Calculated properties

compound & space group & system & method & substitution energy [eV] \\
\hline
CoEuGe$_{3}$ & I4mm & substitutional Sb impurity at the Ge site (Sb$_{\mathrm{Ge}}$) (6-fold site), on 1 of 15 sublattice sites & PBEsol & 0.32 \\
AlGa$_{2}$AsSe$_{3}$ & Cm & substitutional Hg impurity at the Al site (Hg$_{\mathrm{Al}}$), on 1 of 6 sublattice sites & r²SCAN+D3(BJ)-ATM & 2.15 \\
GaMoNbTi & P4mm & substitutional Pb impurity at the Ga site (Pb$_{\mathrm{Ga}}$), on 1 of 8 sublattice sites & SevenNet-l3i5 (machine-learned potential) & 1.49 \\
LaCo3CuC & P6/mmm & P substituting for C, 1 in 6 & r²SCAN+SOC & -1.02 \\
potassium dititanate (K$_{2}$Ti$_{2}$O$_{5}$) & C2/m & substitutional S impurity at the O site (S$_{\mathrm{O}}$) (next to 1 Ti), on 1 of 20 sublattice sites & PBEsol & 2.54 \\
Ga$_{4}$In$_{3}$P$_{5}$As$_{2}$ & R3m & substitutional Si impurity at the Ga site (Si$_{\mathrm{Ga}}$) (site 3 of 4), on 1 of 12 sublattice sites & MACE-MPA-0 (machine-learned potential) & 1.00 \\
SrScPd2Al & I-4m2 & Pb substituting for Al, 1 in 5 & PBEsol & 0.47 \\
calcium orthostannate (Ca$_{2}$SnO$_{4}$) & Pbam & substitutional Zr impurity at the Sn site (Zr$_{\mathrm{Sn}}$), on 1 of 4 sublattice sites & MACE-MPA-0 (machine-learned potential) & -4.61 \\